Formula  Space group  Functional  Result
Ca2AuGe  P2_1/m, monoclinic  DFT (r2SCAN)  width of hyperbolic range 0.28 eV; mean interband ε2 from 800 to 2500 nm 17
KCoRuCl6  C2, monoclinic  r²SCAN+U+rVV10  volume 25.5 Å³/atom
Li3CeY2S6  C2/m, monoclinic  DFT (r2SCAN)  electron mass (at 3° from [10−1]) 0.62 m_e; electron mass (across that direction) 0.61 m_e
La2HfN2S2  I4/mmm, tetragonal  r²SCAN with spin–orbit coupling  valence spin splitting 0.00 meV; valence spin splitting coefficient α 0.00 eV Å; conduction spin splitting 0.00 meV; conduction spin splitting coefficient α 0.00 eV Å